Task: estimate the PBEsol result for AuSn (I4/mmm).
Answer: density of states within about 0.2 eV of the Fermi level 0.440 states/eV per atom, Drude plasma energy (mean over directions) 9.199 eV, Drude plasma energy (in the basal plane) 9.272 eV, Drude plasma energy (along c) 9.050 eV, resistivity times mean free path, ρλ (mean over directions) 7.681 10⁻¹⁶ Ω m² and resistivity times mean free path, ρλ (in the basal plane) 7.516 10⁻¹⁶ Ω m²

Task: estimate the PBEsol result for ordered InSn0.25Ge0.75Bi (Cm, #8) (remark: doubtful: the cells may differ in a second way, such as a distortion that only some of them made, so their differences needn't come from the stated change).
Answer: highest zone-centre vibration of the computed cell 114.5 cm⁻¹

Task: estimate the B3PW91 result for N1 O1 V1 (P21/c, #14) (in the unit cell of NbNO).
Answer: calculated band gap 1.80 eV

Task: estimate the HSE06 result for wurtzite Si0.5Ge0.5 (P63mc, #186).
Answer: lowest optical phonon at the zone centre (negative if imaginary) 77.04 cm⁻¹

Task: estimate the PBEsol result for Ag3 Au1 La2 Si4 (C222, #21) (under 1.5 GPa pressure).
Answer: volume 18.8 Å³ per atom

Q: What does PET-OMat-S (machine-learned potential) give for Ge2 Hf1 Ni1 (P4/nmm, #129)?
A: The lowest optical phonon at the zone centre (negative if imaginary) is 84.87 cm⁻¹.

Q: What does PBEsol give for Al3 Au1 Cu1 Ni1 Zr3 (P-6, #174)?
A: The volume is 16.7 Å³ per atom.

Q: What does PBEsol give for CaMnRhP2 (I-4m2) (-0.5% uniaxial strain along [100])?
A: The volume is 14.9 Å³ per atom.